PBEsol+D3 gives the La2SnO5 (010) surface [Pbam] (9.7 Å thick film) a surface energy of 1.68 J m⁻².
PET-OMat-S (machine-learned potential) predicts that the AgSn2Bi (001) surface [Cmcm] (4.3 Å thick film) has a surface energy of 0.38 J m⁻².
HISS gives the Li2ZnGeO4 (010) surface [Pmn21] (11.0 Å thick film) (remark: doubtful: it includes the strain energy of another functional's geometry) a surface energy of 0.50 J m⁻².
DFT (r2SCAN) predicts that the Mg2CdZnO4 (100) surface [I-42m] (4.7 Å thick film) has a surface energy of 2.47 J m⁻².
DFT (r2SCAN) predicts that the AcCN2F (010) surface [P21/m] (8.2 Å thick film) has a surface energy of 0.73 J m⁻².
MEAM (force field) predicts that the D022 VPd3 (100) surface [I4/mmm] (5.7 Å thick film) (remark: not the ground state) has a surface energy of 2.18 J m⁻².
DFT-PBEsol predicts that the NiAu3 (110) surface [P4/mmm] (10.2 Å thick film) has a surface energy of 1.45 J m⁻².
DFT (r2SCAN) predicts that the Sc3Sb2Te (010) surface [C2/m] (12.3 Å thick film) has a surface energy of 1.22 J m⁻².
hybrid DFT (HSE06) gives the MgSbSe2I (100) surface [C2/m] (19.8 Å thick film) a surface energy of 0.14 J m⁻².
hybrid DFT (HSE06) predicts that the (10-10) surface of Pb3Sn3S2Se4 [P-3m1] (10.9 Å film) (remark: doubtful: it includes the strain energy of another functional's geometry) has a surface energy of 0.28 J m⁻².
DFT (r2SCAN) predicts that the (010) surface of Ga3NPSb [Cm] (5.6 Å film) has a surface energy of 0.63 J m⁻².
HISS gives the Ru5Pt4 (110) surface [I4/mmm] (11.5 Å thick film) (remark: doubtful: it includes the strain energy of another functional's geometry) a surface energy of 2.62 J m⁻².
DFT-PBEsol predicts that the SrSn2Ge2 (10-11) surface [P-3m1] (10.6 Å thick film) has a surface energy of 0.50 J m⁻².
PET-OMat-S (machine-learned potential) gives the (110) surface of HfCoNiGa [F-43m] (6.3 Å film) a surface energy of 1.66 J m⁻².
HISS predicts that the AlB5N6 (100) surface [C2] (4.0 Å thick film) (remark: doubtful: it includes the strain energy of another functional's geometry) has a surface energy of 2.75 J m⁻².
vdW-DF2 gives the (100) surface of Nb2Pd [Fmmm] (9.0 Å film) (remark: doubtful: it includes the strain energy of another functional's geometry) a surface energy of 1.89 J m⁻².